DFT results

Calculations on H-atom loss on electron ionization of gaseous CH2FCH=CH2 (products: CH2FCCH2⁺ + H + 2 e⁻) (parent molecule: 3-fluoropropene) with B2GP-PLYP-D3(BJ)//ωB97X-D3(BJ) (remark: this method's mean absolute error is over its lab check's limit) yield an Eth (thermochemical, 0 K) of 12.64 eV. Calculations on the reaction O-[C3H9Si]* + Ru(EtCp)2 → O-Ru(EtCp)* + [C3H9Si]EtCp (Ru(EtCp)2 = bis(ethylcyclopentadienyl)ruthenium) at a full inhibitor layer of (dimethylamino)trimethylsilane (bound by SiMe3(NMe2) + H* → SiC3H9* + C2H7N; 3.0 per nm²), less one molecule per cell, on hydroxylated (-111) surface of monoclinic ZrO2, with 4.5 bridging OH groups per nm² (1.33 nm² cell) with r²SCAN+rVV10 (remark: not checked against measurements; from a constrained structure, not a true saddle) yield an apparent barrier (transition state vs. separated reactants) of 4.27 eV and a reaction barrier from the adsorbed state of 5.32 eV. With r2SCAN, we obtain for an In atom (neighbours O at 2.07, 2.11, 2.16 and 2.21 Å; H at 1.80 Å; nearest metal Ga at 3.03 Å; 1.6 Å from the defect) at an O vacancy holding two H (charge +2; as one H on metal and a hydroxyl; the missing O was bonded to 2 In, 1 Ga and 1 Zn; nearest metals In at 1.6 Å, Ga at 2.4 Å, In at 2.5 Å, Zn at 2.8 Å and In at 3.7 Å) in amorphous In-Ga-Zn oxide (In:Ga:Zn = 4:1:1) (remark: such values missed their lab check, which had only other elements; a learned potential made the glass) a C_Q (e²qQ/h) of ¹¹⁵In of -188 MHz and a quadrupole asymmetry parameter η of 0.48. Calculations on gaseous HfCl3(py) (name: trichloro(pyridine)hafnium) with ωB97M-V//ωB97X-D3(BJ) (remark: not checked against measurements) yield an adiabatic ionisation energy of 5.58 eV. Calculations on gaseous GeCl3(OMe) (name: trichloro(methoxy)germane) with ωB97X-D3(BJ) yield a length of the shortest bond between central Ge and ligand Cl of 2.102 Å, a longest Ge(center)–Cl(ligand) distance of 2.119 Å, a Ge–O distance of 1.740 Å, a smallest ∠(Cl–Ge–Cl) of 108 deg, a largest angle subtended at Ge by two Cl atoms of 110 deg and a smallest ∠(Cl–Ge–O) of 107 deg. With HSE06 on r²SCAN geometries, we obtain for 1/2[1-10](111) slip in cubic ZnS (zinc monosulfide) in #216 (in the shuffle set, under 3% tensile strain along the plane's normal, counting the work against that constant stress) (remark: not checked against measurements) an unstable stacking energy, atoms relaxed only perpendicular to the fault plane of 937 mJ/m². With r2SCAN, we obtain for an O atom (neighbours Ga at 1.83 Å (which has 4 O), In at 2.15 Å (3 O), In at 2.21 Å (6 O); 3.85 Å from the defect) at an O vacancy holding one H (charge -1; as H on metal; the missing O was bonded to 1 Ga and 3 Zn; nearest metals Zn at 2.0 Å, Ga at 2.0 Å, In at 2.1 Å, Zn at 2.8 Å and Ga at 2.9 Å) in a-InGaZnO4 (cooling rate 3 K/ps) (remark: not checked against measurements; a learned potential made the glass; metals trap two of the electrons, and in HSE06 such forms are almost never as stable as charge +1; without the cell's charged background, about 0.2 eV higher per unit of positive charge; with the core hole its sign may differ) an O 1s binding energy shift without final-state effects, relative to the O average in the defect-free film of -0.27 eV and an initial-state O 1s core-level shift (CLS) from the same atom's binding energy in the pristine structure of -0.52 eV. Calculations on a C atom (bonded to 1 C at 1.53 Å and 3 Si at 1.98 to 1.99 Å; 1.6 Å from the defect's centre; 3.2 Å into the 4H-SiC from the interface at the C face (000-1) of 4H-SiC) at a Si vacancy (charge +2; 3.9 Å into the 4H-SiC from the interface at the C face (000-1) of 4H-SiC) in a stack of 4H-SiC with SiO2 films on its polar faces (model 4) with PBEsol ΔSCF on HSE06 geometries (remark: atoms' shifts narrowly missed their lab check; one small model of the interface; atoms move off their sites) yield a C 1s BE shift (reference: mean peak position inside defect-free 4H-SiC) of 1.81 eV, a C 1s core-level shift in the initial-state approximation, relative to the average for atoms inside the 4H-SiC in the absence of the defect of 2.00 eV and a C 1s binding energy shift due to final-state effects, relative to the average inside the 4H-SiC with the defect absent of -0.19 eV. Calculations on cubic Ir (iridium) in #225 (in uniaxial strain normal to (111), lateral lattice held) with r2SCAN (remark: past the first instability in r2SCAN) yield a d(Ir–Ir) (most elongated Ir–Ir bond, tensile strain ε = 9%) of 2.883 Å, a d(Ir–Ir) (most elongated Ir–Ir bond, tensile strain ε = 12%) of 2.939 Å, a d(Ir–Ir) (most elongated Ir–Ir bond, tensile strain ε = 15%) of 2.996 Å, a d(Ir–Ir) (most elongated Ir–Ir bond, tensile strain ε = 18%) of 3.053 Å, a d(Ir–Ir) (most elongated Ir–Ir bond, tensile strain ε = 21%) of 3.110 Å and a d(Ir–Ir) (most elongated Ir–Ir bond, tensile strain ε = 24%) of 3.168 Å. With rev-vdW-DF2, we obtain for CH3CHCH2* on Si-terminated C54-TiSi2(111) an adsorption zero-point energy difference, adsorbed minus free state of 0.03 eV, a q_Bader(ads) of -1.18 e, a work-function difference between the surface with and without the adsorbate, one adsorbate per 1.36 nm² of -0.35 eV and a harmonic ν_max of the adsorbate of 3003 cm^-1. With rev-vdW-DF2, we obtain for the elementary step CHCHO* + * → C2H2* + O* on Cu(111) a carbon-oxygen distance in the activated complex (bond being broken) of 1.95 Å, a transition-state imaginary-mode wavenumber with immobile slab atoms, sign dropped of 430 cm^-1, a net charge on the adsorbate at the saddle point (Bader partitioning) of -1.08 e and a change in forward activation energy on including zero-point energy of -0.08 eV. Calculations on B on Ga's site next to a vacancy of Ga in wurtzite GaN in P63mc (charge -2, spin 1/2, about C1 symmetry, nucleus: B with 4 N at 1.60 to 1.66 Å, part of the defect, 1.6 Å from the atom with the most spin) with HSE06 (remark: in a test radical the isotropic part was over 25% off the all-electron value) yield a ¹¹B isotropic HFCC of -22.9 MHz and a dipolar hyperfine coupling T of ¹¹B (A∥ = a_iso + 2T) of 2.89 MHz. Calculations on an N vacancy near the interface of Si3N4 on the polar faces of Al0.25Ga0.75N (3.7 Å into the amorphous Si3N4 from interface 2, the N face, (000-1), of Al0.25Ga0.75N against Si3N4, at a site bonded to 3 Si) with HSE06 (remark: one site in one model; includes a wider rearrangement of the stack; the carrier is trapped on other atoms nearby; the defect moves or rebonds away from this site; not converged with the cell's size; this method missed its lab check) yield a +3/0 trap level above the Al0.25Ga0.75N valence band edge of 1.69 eV, a thermodynamic transition level (+3/0), energy below the conduction band edge of Al0.25Ga0.75N of 2.04 eV, a (+3/0) charge transition level above the a-Si3N4 VBM of 1.05 eV and an energy from the +3/0 transition level up to the amorphous Si3N4 CBM of 3.39 eV. Calculations on the Σ11 (110)/(-7 -7 12)[1-10] asymmetric tilt grain boundary in bcc Mo with r2SCAN yield a smallest distance between two Mo atoms of 2.40 Å. With ωB97M-V//PBE0-D3(BJ), we obtain for the gas-phase reaction Y(NiPr2)3 → Y(NiPr2)2 + NiPr2 (remark: not checked against measurements) a bond dissociation enthalpy at 298 K of 383.1 kJ/mol, a reaction Gibbs free energy at 298 K and 1 bar of 319 kJ/mol, a reaction Gibbs free energy at 500 K and 1 bar of 273 kJ/mol and a reaction Gibbs free energy at 700 K and 1 bar of 229 kJ/mol. Calculations on H_i defect in amorphous In-Ga-Zn oxide, cation ratio In:Ga:Zn = 3:1:1 (charge -1, as a hydroxyl whose O is bonded to In at 2.25 Å, In at 2.37 Å, with the next O 2.77 Å from H) with r2SCAN (remark: a learned potential made the glass; this method's wavenumbers just missed their lab check) yield a harmonic vibrational frequency of the O-H stretch of 3701 cm^-1, an O-H bond length of 0.968 Å and a Bader atomic charge of H of 0.54 e. With LAK on r²SCAN geometries, we obtain for an O atom (bonded to 1 In, 1 Ga and 2 Zn; 3.34 Å from the defect) at interstitial H (charge +1; as a hydroxyl; nearest metals Ga at 2.4 Å, Zn at 2.6 Å, In at 2.6 Å, Ga at 3.1 Å and Ga at 3.5 Å) in a-In–Ga–Zn–O with cation ratio In:Ga:Zn = 1:1:4 (remark: such values missed their lab check; a learned potential made the glass; the sign means little, as η is near 1) a C_Q (e²qQ/h) of ¹⁷O of -1.69 MHz. Calculations on CH3CH2CH2C adsorbed on the Co/Si termination of CoSi(100) with rev-vdW-DF2 yield a nearest-neighbour C_ads–Si_surf distance of 1.83 Å, a nearest-neighbour C_ads–Co_surf distance of 2.15 Å and a maximum C–C bond distance in the adsorbate of 1.53 Å. Calculations on CH2C adsorbed on the Si-precovered (13.0 nm⁻²), Ni/Si-terminated (111) surface of NiSi (1.16 nm² cell) with rev-vdW-DF2 (remark: this method missed its lab check on clean surfaces) yield a formation energy (reference species: CH4(g), H2(g)) of 2.18 eV and a weakening of adsorption relative to the clean surface (positive if weaker) of 0.30 eV. Calculations on the elementary step CH2CHC(O)CHCHCHC* + * → CH2CHC(O)CHCCHC* + H* on Ni(111) with RPBE//rev-vdW-DF2 (remark: close to its periodic image, so may depend on the cell's size) yield an Ea from the adsorbed reactant of 0.87 eV. Calculations on Sc on Si's site next to interstitial H in 4H-SiC in P63mc (4H polytype, charge -2, Cs symmetry, local vibrational mode: the 3rd highest of 3) with r2SCAN yield a harmonic vibrational wavenumber of 1283 cm^-1 and a harmonic vibrational frequency (96-site supercell, single k-point) of 1282 cm^-1. With HSE06 on r²SCAN geometries, we obtain for an O atom (bonded to 2 Ga and 1 Zn; 2.72 Å from the defect) at interstitial H (charge -1; as H on metal; nearest metals Zn at 1.6 Å, Zn at 1.8 Å, Ga at 2.8 Å, Ga at 2.9 Å and Ga at 3.1 Å) in a-Ga-Zn-O (cation ratio Ga:Zn = 1:2) (remark: such values missed their lab check; a learned potential made the glass; usually not the lowest form at this charge) a C_Q (e²qQ/h) of ¹⁷O of 5.36 MHz. With B3LYP-D4/C-PCM with no outer waters, we obtain for the [Ga(C2H7NO)(OH)(H2O)3]2+ cation in aqueous media (octahedral, singlet, ligand bound by 1 alcohol OH and 1 amine N, protonated at coordinated alcohol O; ligand, in any protonation state: ethanolamine) a bond distance d(O–H) for the H with the most positive atomic charge of 0.973 Å, a vibrational ZPE of 500.3 kJ/mol and a coordination number of Ga of 6. With r2SCAN, we obtain for a regular Si-O bond near the interface of SiO2 on Si0.75Ge0.25(001) strained to Si (0.8 Å into the amorphous SiO2 from interface 1, total charge 0, reaction: Si-O + H2 → Si-H + H-O) (remark: one path at one site in one model; only H's modes are counted; not checked against measurements) a zero-point energy of the transition state minus that of the reactant state, with hydrogen of 0.128 eV, a ZPE correction to Ea,fwd with D in place of H of 0.090 eV, a zero-point contribution to the barrier of the back reaction with hydrogen of -0.109 eV, a zero-point contribution to the barrier of the back reaction with deuterium of -0.077 eV, a zero-point energy correction to the reaction energy, with hydrogen of 0.237 eV and a ΔE_ZPE (reaction, D) of 0.168 eV. With r²SCAN+rVV10, we obtain for GaMe3 adsorbed on Si(100)-(2×1), with one NH2 and one H on each dimer, and every NH2 on the same side of the row (coverage 0.85 per nm², intact) a shortest interfacial Ga-N bond, adsorbate Ga to substrate N of 2.15 Å and a maximum adsorption-induced Ga–C bond length change of 0.034 Å. With r²SCAN+rVV10, we obtain for an unsupported 8-cation-layer (111) slab cleaved from ferroelectric o-HfO2 (Pca21) (polar axis c, with 1 × (F⁻ added on the positive face and O replaced by F on the negative face) per 45 Å² cell) (remark: not checked against measurements) a deviation of the cation interplanar spacing d_1,2 from its bulk value (planes indexed from the surface with positive polarization charge) of 0.1 %, a deviation of the cation interplanar spacing d_2,3 from its bulk value (planes indexed from the surface with positive polarization charge) of -0.1 %, a deviation of the cation interplanar spacing d_3,4 from its bulk value (planes indexed from the surface with positive polarization charge) of 0.0 %, a deviation of the cation interplanar spacing d_4,5 from its bulk value (planes indexed from the surface with positive polarization charge) of 0.0 %, a deviation of the cation interplanar spacing d_5,6 from its bulk value (planes indexed from the surface with positive polarization charge) of 0.0 % and a deviation of the cation interplanar spacing d_6,7 from its bulk value (planes indexed from the surface with positive polarization charge) of 0.2 %. With PBEsol on rescaled r²SCAN geometries, we obtain for a free-standing 0.6 nm diameter [110] nanowire of TiAl in P4/mmm (indices of the four-atom cell, 5 atoms per repeat, as Al3Ti2) a g(EF), electronic density of states per atom at the Fermi level of 0.875 states/(eV atom). Calculations on the reaction [C2H2N3]* + Mo(CO)6 → [C2H2N3]Mo(CO)5* + CO at a full inhibitor layer of 1,2,4-triazole (bound by triazole + OH* → C2H2N3* + H2O; 2.7 per nm²) on a-Al2O3 (7.2 OH/nm²) (1.11 nm² cell, gas at 10 Pa) with transition-state theory on optB88-vdW//r²SCAN+rVV10 (remark: not checked against measurements; an unconfirmed saddle; one patch of a glass that a learned potential made; the slab has a lower form; with estimated vibrations) yield a decadic logarithm of the rate coefficient in s⁻¹ for reaction out of the adsorbed state at 250 °C of -3.5. Calculations on a surface O atom (bonded to H and Si, and to Al of the adsorbate; 3.4 Å below the adsorbate-free surface's top heavy atom) beside intact adsorbed AlEt3 on α-cristobalite SiO2(101) with 2.4 OSiMe3 and 2.4 OH per nm² (coverage 0.61 per nm²) with HSE06 ΔSCF on r²SCAN+rVV10 geometries (remark: its lab check passed, but had no case like this; one of several forms of this termination) yield an O 1s BE (vs. E_vac of the adsorbate-free surface, one-point calibration to experiment) of 538.80 eV and an O 1s binding energy shift relative to the substrate peak of 1.57 eV. Calculations on the aqueous cleavage of the Si-N bond of Si(OH)3-NHBH2 (a cluster model of SiBN) by OH⁻ (3 further explicit waters, etchant at 1 mol/L, associative path) with LC-ωPBE-D3(BJ)/SMD//B3LYP-D4 (remark: this method missed its lab check) yield a ΔGRC relative to isolated reactants (T = 25 °C) of -8.1 kJ/mol, a ΔG‡(TS1) vs. separated reactants (Si–O formation, 25 °C) of 51.7 kJ/mol, a G(adduct intermediate) − G(separated reactants) at 25 °C of 22.0 kJ/mol, a ΔG(TS2, Si–N cleavage + H transfer) vs. separated reactants at 25 °C of 71.4 kJ/mol and a free energy of the product complex with respect to the isolated reactants at 25 °C of -51.0 kJ/mol. With RPBE//rev-vdW-DF2, we obtain for the reaction Ni(CH2CHCH2)Cp(g) + 2/3 Si3H8(g) → NiSi2(s) + 4 C2H2(g) + 11/3 H2(g) (remark: this method missed its lab check, putting depositions too far uphill) an electronic reaction energy ΔEr of 6.42 eV, a reaction free energy ΔG(T = 200 °C, pi = 1 bar for each gas) of 1.96 eV, a reaction free energy ΔG(T = 300 °C, pi = 1 bar for each gas) of 1.16 eV and a reaction free energy ΔG(T = 400 °C, pi = 1 bar for each gas) of 0.34 eV. Calculations on the gas-phase dissociation MoCp2Cl → MoCpCl + Cp with r²SCAN-D4//ωB97X-D3(BJ) (remark: not checked against measurements) yield a bond dissociation energy at 0 K of 3.42 eV.